First-principles data

Ga3Tc(NO2)4(NO3)16 (space group I-4), (001) surface
functional: r²SCAN+rVV10
remark: perhaps lowered by a distortion
γ$_{surf}$: 0.23 J m⁻²

hafnium tritelluride (HfTe$_3$) (space group P2$_1$/m)
functional: optB86b-vdW
cell volume per atom: 28.7 A^3/atom

strontium cobalt vanadate (SrCo$_2$V$_2$O$_8$) (space group I4$_1$cd)
functional: r²SCAN+U
maximum local magnetic moment: 2.58 μB
magnetization: 0.00 T
E(lowest non-FM order) − E(FM): -14 meV per magnetic atom

MgHgSi$_2$As$_4$ (space group I-42m)
functional: r²SCAN+rVV10
ρ$_{calc}$: 5.16 g/cm3
ΔE vs. competing phases: 103 meV atom⁻¹
E$_{coh}$: 3.20 eV/atom

Gd$_2$Ni$_2$Zn(001) surface (space group Immm)
functional: r²SCAN
hydrogen adsorption energy calculated with the r²SCAN functional: -0.46 eV
sulfur adsorption energy calculated with the r²SCAN functional: -2.61 eV
r2SCAN adsorption energy of H relative to that of S: 2.15 eV

PZT 75/25 (Pb$_4$Zr$_3$TiO$_{12}$) (space group Pm)
functional: HSE06
cell volume per atom: 14.1 A^3/atom

Ni$_7$Rh$_3$ (space group C2/m)
functional: r²SCAN
total magnetic moment per atom: 0.88 Bohr magnetons per atom

bismuth(III) azide (Bi(N$_3$)$_3$) (space group P-1), (010) surface
functional: band alignment in G0W0 (on r²SCAN's bands)
G0W0 ionization potential: 8.21 eV
electron affinity χ of the lowest-energy surface from G_0W_0: 4.37 eV

Zn$_{12}$ZrGe$_5$O$_{24}$(01-1) surface (space group P1)
functional: r²SCAN
γ$_{surf}$: 1.09 J m⁻²

Mg$_2$ZrIr$_3$(010) surface (space group Cmmm)
functional: RPBE
RPBE-calculated hydrogen adsorption energy ΔE_H*: -0.80 eV

tricalcium uranate (Ca$_3$UO$_6$) (space group R-3)
functional: r²SCAN
ρ$_{calc}$: 4.95 g/cm3
ΔE vs. competing phases: -44 meV atom⁻¹
E$_{coh}$: 6.30 eV/atom

delta′-strontium metasilicate (space group P2$_1$/c), F interstitial
functional: the study of a defect (r²SCAN, against HSE06's band edges)
interstitial formation energy at mid-gap (elemental reference): -2.18 eV